compound; space group; case; method; remark; result
HgSbP; P3m1; -; r²SCAN+rVV10; -; E_form 0.14 eV atom⁻¹
ZnMnSe₂; R3̄m; -; DFT (PBEsol); not the ground state; "c12 33.55 GPa; c13 53.44 GPa; c33 132.7 GPa; c44 32.07 GPa; max. atomic spin moment ms 4.258 μB; Poisson's ratio (Voigt–Reuss–Hill average) 0.290"
Zn₄Mg₂SSe₂Te₃; Pm; -; MACE-MPA-0 (machine-learned potential); -; "transverse wave speed cT in a polycrystalline solid 2.080 km s⁻¹; Debye temperature derived from elastic moduli 230.1 K"
AlNb₅; Cmmm; -; DFT (PBEsol); -; "D(E) averaged from about 0.2 eV below to about 0.2 eV above EF 0.882 states/eV per atom; shear modulus (VRH average) 52.50 GPa; polycrystalline Young's modulus (Hill) 142.9 GPa; Poisson's ratio (Voigt–Reuss–Hill average) 0.361; aggregate compressional wave velocity VP 5.530 km s⁻¹; transverse wave speed cT in a polycrystalline solid 2.577 km s⁻¹"
InB₃Sb₄; R3m; under an applied pressure of 10 GPa; PET-OMAD-S (machine-learned potential); without LO-TO splitting; highest-frequency Γ mode without LO–TO splitting 663 cm^-1
WCa₂O₅; C2/m; fixed Sr₂WO₅ cell; r2SCAN meta-GGA; -; highest phonon frequency at q = 0 for the cell used in the calculation 913.6 cm^-1
InBSb₂; P4̄m2; uniaxial strain ∥ [100]: +1%; TM; -; "D(E) averaged from about 0.2 eV below to about 0.2 eV above EF 0.138 states/eV per atom; E_strained − E_unstrained 0.284 meV per atom; uniaxial normal stress (compression negative) 0.411 GPa"
La3AsO6; R-3; -; r2SCAN meta-GGA; -; electron band mass 1.73 m₀
Pb₂CdI₆; C2/m; -; DFT-LDA; -; calculated band gap 1.72 eV
Pb₃SnTe₄; Pm3̄m; -; r²SCAN+rVV10; doubtful: it includes the strain energy of another functional's geometry; enthalpy of mixing ΔH_mix from the Fm3̄m end members PbTe and SnTe 5.503 meV per atom
VCu₂AuSe₄; P4̄2m; -; PET-OMAD-S (machine-learned potential); -; B0 37 GPa
Sn₄RhIr; P4/mmm; -; SCAN; doubtful: it includes the strain energy of another functional's geometry; E_form -0.38 eV atom⁻¹
Pb₄GeS₄Se; R3m; -; HSE06 hybrid DFT; -; E_form -0.47 eV atom⁻¹
ZnO2; Pa-3; +2% biaxial strain in the (001) plane; DFT (PBEsol); -; volume 9.8 Å3/atom
Pd5Ag3; Cmmm; -; HSE06 hybrid DFT; -; volume 15.9 Å3/atom
Mn₃V₆Ti₂Hf; Immm; biaxial ε∥ = -2.4%, (001) plane; r2SCAN meta-GGA; -; "cell length a 4.106 Å; unit cell dimension b 8.501 Å; unit-cell parameter c 9.086 Å; ρ_calc 7.799 g/cm³; mean nearest-neighbour distance 2.482 Å; minimum distance from Ti to its nearest neighbors 2.528 Å"